{"compound": "adsorbed CH3C on the Al/Ni-terminated (110) surface of NiAl", "system": "periodic surface cell of 0.94 square nanometres", "method": "rev-vdW-DF2", "surface work function at 7.5 adsorbates/nm² [eV]": 3.86, "mean Bader charge per adsorbate at 7.5 per nm² [e]": -1.06, "surface work function at 8.5 adsorbates/nm² [eV]": 3.85, "mean Bader charge per adsorbate at 8.5 per nm² [e]": -1.07, "surface work function at 9.6 adsorbates/nm² [eV]": 3.66, "mean Bader charge per adsorbate at 9.6 per nm² [e]": -0.99}
{"compound": "C2/m β-Ga2O3 with 4.17% Ta-for-Ga substitution (1.6×10²¹ dopants per cm³)", "system": "periodic supercell, dopant charge state q = 0, site next to 6 O, undoped r2SCAN cell parameters, SOC not included", "method": "HSE06 on r2SCAN geometries", "remark": "this method missed its lab check", "height of the Fermi level above the valence band top [eV]": 5.495, "blue shift of the absorption edge [eV]": 1.370, "electron Drude effective mass [m_0]": 0.464, "intraband plasma frequency [eV]": 2.17}
{"compound": "monoclinic HfO2", "system": "tellurium at the oxygen position (Te_O), O site, CN = 3 (Hf), d_avg = 2.08 Å, M = 1 μB (q = +1), 0 μB (q = 0)", "method": "HISS", "remark": "it has rearranged away from the named sites; one charge is never the lowest (negative U); such values missed their lab check", "full width at half maximum of the emission band at 0 K for electron capture at charge +1 [eV]": 0.51}
{"compound": "clean Co(0001) single-crystal surface", "system": "ordered monolayer of the carboxylic acid C7H6O2 (R-COOH → RCOO* + ½ H2, R = phenyl), surface density 3.81 molecules per nm², 2 in each cell", "method": "rev-vdW-DF2", "remark": "not checked against measurements; uncertain by about 0.2 μB", "FM slab spin moment difference, coated minus uncoated [μB per molecule]": -0.1}
{"compound": "amorphous Al2O3 with 7.2 OH per nm²", "system": "reaction O-H* + HfCl4 → O-HfCl3* + HCl at a full inhibitor layer of acetylacetone (enol) (bound by Hacac + OH* → C5H7O2* + H2O; 3.6 per nm²), 1.11 nm² cell, gas at 10 Pa", "method": "transition-state theory on HSE06-D3(BJ)//r2SCAN+rVV10", "remark": "not checked against measurements; one patch of a glass that a learned potential made; the slab has a lower form; with estimated vibrations", "log10(k/s⁻¹) from the adsorbed state at 250 °C": -9.9}
{"compound": "Ta(NH)I4_ad + H_ad → Ta(NH)I3_ad + HI_ad on TaN(10-11) (ε phase, N-terminated)", "method": "harmonic transition-state theory on RPBE//rev-vdW-DF2", "remark": "a much lower path may exist; a reactant or product has no intact minimum", "lg(k_f/s⁻¹) at 200 °C, site-normalised, unit coverages": -15.9, "lg(k_f/s⁻¹) at 300 °C, site-normalised, unit coverages": -10.7, "lg(k_f/s⁻¹) at 400 °C, site-normalised, unit coverages": -7.0}
{"compound": "C2H4 on the Si-terminated IrSi(011) surface (axes b < a < c)", "method": "rev-vdW-DF2", "ΔE_ZPE upon adsorption [eV]": 0.06, "sum of net atomic Bader charges over the adsorbate [e]": -0.71, "work function shift on adsorption at 1 adsorbate per 1.57 nm² [eV]": -0.16, "highest harmonic wavenumber of the adsorbate [1/cm]": 3009}
{"compound": "monoclinic HfO2(010) between TiN(001) electrodes with 7.5 more O per nm²", "system": "Ti atom (bonded to 3 O at 1.99 to 2.10 Å and 3 N at 2.10 to 2.21 Å; 4.0 Å from the defect's centre; 0.4 Å outside the electrode's outer plane) at Al on N's site (in the electrode's outer plane) in a stack", "method": "r2SCAN ΔSCF", "remark": "atoms' shifts narrowly missed their lab check; one small model of the interface; includes a wider rearrangement of the stack; atoms move off their sites", "ΔBE (Ti 2p, same atom, with defect minus without) [eV]": 0.12}
{"compound": "amorphous SiO2 slab bearing 4.1 OH per square nanometer of surface", "system": "band of the antisymmetric C-H stretch of CH3 bonded to N (the higher in wavenumber of 2 such; 4 modes per cell) at the reacting site before the step O-H* + O-Hf(C5H5)(NMe2)2* → (O)2Hf(C5H5)(NMe2)* + HNMe2 (earlier: HfCp(NMe2)3 binds at O-H and loses NMe2 as HNMe2), slab model with a cell area of 1.5 nm²", "method": "r2SCAN+rVV10", "remark": "one small patch, and a learned potential made the glass", "avg. bond length (stretching bonds) [angstrom]": 1.094, "Cartesian IFC between the bonded atoms in the bond direction [eV/Å²]": 29.4}
{"compound": "gas-phase DI channel e⁻ + IrO2Br2 → 2e⁻ + IrOBr2⁺ + O", "method": "ωB97M-V//ωB97X-D3(BJ)", "remark": "not checked against measurements", "0 K thermochemical threshold energy [eV]": 12.50}
{"compound": "parallel bilayer of InSe in AbbA AbbA stacking", "system": "at 8 GPa vertical pressure, sites listed from the bottom up, capitals for anions", "method": "r2SCAN+rVV10", "remark": "not checked against measurements", "energy (enthalpy) relative to AbbA BccB stacking [meV per unit cell]": 593.60, "vertical separation between the closest atomic planes of neighboring layers [angstrom]": 3.181}
{"compound": "capture of a free electron by vapor-phase Nb(OH)4 with dissociation to Nb(OH)3⁻ + OH", "method": "CCSD(T)//ωB97X-D3(BJ)", "remark": "not checked against measurements; spin-contaminated", "0 K thermochemical threshold energy [eV]": 3.98}
{"compound": "zincblende InAs", "space_group": "F-43m, #216", "system": "iron at the indium position (Fe_In), 1×10^20 uncharged defects per cm³, each with 5 unpaired electrons", "method": "PBEsol (partly with r2SCAN force constants) + T-matrix and Boltzmann transport", "remark": "the same calculation in r2SCAN missed its lab check; leaves out scattering by the defect's spin or reorientation; the host's gap nearly or wholly closes in this functional", "avg. phonon-defect scattering rate (ΔM only, f = 0.5 THz) [ns⁻¹]": 0.020, "avg. phonon-defect scattering rate (ΔM only, f = 1 THz) [ns⁻¹]": 0.52, "avg. phonon-defect scattering rate (ΔM only, f = 1.5 THz) [ns⁻¹]": 9.7, "avg. phonon-defect scattering rate (ΔM only, f = 2 THz) [ns⁻¹]": 20}
{"compound": "amorphous Si3N4 surface with 4.3 NH2 and 4.3 NH groups per nm²", "system": "surface Si atom (bonded to 4 N; 3.6 Å below the adsorbate-free surface's top heavy atom) beside intact adsorbed Zr(NMe2)4, coverage 0.86 × 10¹⁴ cm⁻²", "method": "r2SCAN ΔSCF on r2SCAN+rVV10 geometries", "remark": "its lab check passed, but had no case like this; one small patch, and a learned potential made the glass; the surface is metastable, as it has a lower form; partly dissociated, with a bond stretched by over 18%; a bond of the surface opens", "Si 2p3/2 core ionization energy (relative to the vacuum level of the surface with no adsorbate, calibrated using one experimental peak) [eV]": 105.32, "silicon 2p3/2 core-electron binding energy shift (ΔCEBE) from the same level in the substrate [eV]": 0.09, "initial-state term of ΔE_B(Si 2p3/2) relative to the substrate line [eV]": 0.16, "final-state contribution to the Si 2p3/2 core-level shift relative to the substrate peak [eV]": -0.07}
{"compound": "gas-phase reaction InH2(nPr) → InH3 + propene", "method": "transition-state theory on CCSD(T)//PBE0-D3(BJ)", "remark": "not checked against measurements", "log10 of the first-order rate coefficient at the high-pressure limit, in s⁻¹, at 200 °C": -2.7, "log10 of the first-order rate coefficient at the high-pressure limit, in s⁻¹, at 300 °C": 0.0, "log10 of the first-order rate coefficient at the high-pressure limit, in s⁻¹, at 400 °C": 1.9}
{"compound": "porous organosilicate glass (SiCOH) with two methyl groups to three Si (modelled as Si27C18O45H54)", "system": "reaction Si-O + H2O → Si-OH + H-O of one molecule with one Si-O bond, at one 1.63 Å bond picked for a low product, with the attacked Si bonded to 3 O and 1 C, and the leaving O to 2 Si at an angle of 160° to the bond", "method": "r2SCAN on r2SCAN+rVV10 geometries", "remark": "barely checked against measurements; the glass is a bond-switching model; probably about 0.2 eV too low, to judge by coupled cluster on molecules", "E(TS) − E(free molecule) − E(empty glass) [eV]": 1.51, "barrier to reaction from the molecule's energetically most favourable state beside the bond [eV]": 1.67}
{"compound": "gas-phase dissociative ionization e⁻ + Zr(OtBu)3 → Zr(OtBu)2⁺ + OtBu + 2 e⁻", "method": "B2GP-PLYP-D3(BJ)//ωB97X-D3(BJ)", "remark": "not checked against measurements", "0 K thermochemical threshold energy [eV]": 10.82}
{"compound": "amorphous 1:4:1 indium-gallium-zinc oxide", "system": "O atom (bonded to 2 Ga and 1 Zn; 3.95 Å from the defect) at interstitial H (charge -1; as a hydroxyl; nearest metals Ga at 2.4 Å, Ga at 2.4 Å, Ga at 2.5 Å, In at 2.7 Å and In at 2.9 Å)", "method": "DFT (r2SCAN)", "remark": "such values missed their lab check; a learned potential made the glass; metals trap two of the electrons, and in HSE06 such forms are almost never as stable as charge +1; includes a lasting rearrangement of the glass; the sign means little, as η is near 1", "C_Q(¹⁷O) [MHz]": -5.67, "asymmetry η_Q of the quadrupole coupling tensor": 0.91}
{"compound": "dissociation of adsorbed IrH into adsorbed Ir and adsorbed H on Al/Ir-terminated IrAl(110)", "method": "harmonic transition-state theory on rev-vdW-DF2", "remark": "this method missed its lab check on barriers", "log10 of the forward rate coefficient in s⁻¹ at 200 °C": 13.0, "log10 of the forward rate coefficient in s⁻¹ at 300 °C": 13.0, "log10 of the forward rate coefficient in s⁻¹ at 400 °C": 13.0, "300 °C reverse rate constant per site at unit coverages, log10(k/s⁻¹)": 11.6}
{"compound": "orthorhombic antipolar HfO2 (space group No. 61, Pbca) containing barium on 3.12% of its cation sites and charge-balancing oxygen vacancies on 1.56% of its O sites", "system": "in-plane lattice fixed to the polar phase's (001) plane at +1% biaxial strain, most stable orientation of this phase, one Hf31BaO63 special quasirandom structure", "method": "DFT-PBEsol", "remark": "not checked against measurements", "shortest axis of the pseudocubic unit cell [angstrom]": 4.973, "intermediate pseudocubic lattice parameter [angstrom]": 5.071, "largest pseudocubic lattice parameter [angstrom]": 5.301}
{"compound": "aqueous conversion of [Sn(HPO4)(H2O)3] (distorted seesaw, singlet, ligand bound by 1 phosphoryl O, protonated at phosphoryl O) to [Sn(H2PO4)(OH)(H2O)2] (seesaw, singlet, ligand bound by 1 phosphoryl O, protonated at phosphoryl O ×2)", "system": "balanced by liquid water; ligand, in any protonation state: phosphate", "method": "PBE0-D3(BJ)/SMD//B3LYP-D4 with no outer waters", "remark": "not checked against measurements", "ΔG⦵ at 25 °C [kJ/mol]": -2.4}
{"compound": "an extra C atom in amorphous Ta2N", "system": "in one cell, at the most stable site, with nearby atoms Ta 2.11, Ta 2.17, Ta 2.21, Ta 2.28, Ta 2.33, Ta 2.51 Å away", "method": "DFT (r2SCAN)", "remark": "a learned potential made the glass", "ν_min of the three C modes (host fixed) [1/cm]": 414, "vibrational wavenumber of C in the frozen host (intermediate of three modes) [1/cm]": 569, "C vib. freq. (highest of 3, fixed host) [1/cm]": 668}
{"compound": "bare anatase TiO2(101)", "system": "ordered monolayer of the carboxylic acid C9H18O2 (R-COOH → RCOO* + H*, R = octyl, H* on a surface anion), 5.17 molecules per nm², 2 per cell", "method": "rev-vdW-DF2", "remark": "not checked against measurements", "monolayer formation energy per molecule from the uncoated substrate and the vapor (negative values favorable) [eV]": -1.80, "reaction energy per unit area relative to the uncoated surface and gas-phase molecules (negative = favorable) [eV/nm²]": -9.3}
{"compound": "SiHN(CH3)2* → N(CH3)2* + SiH* on HfSi(210) (Si-term., b < c < a)", "method": "rev-vdW-DF2", "length of the breaking N-Si bond in the transition state [angstrom]": 2.73, "rigid-slab imaginary frequency at the first-order saddle point, given as a positive number [1/cm]": 108, "transition-state net Bader charge of the adsorbate [e]": -0.81, "ΔZPE‡ (forward) [eV]": -0.05}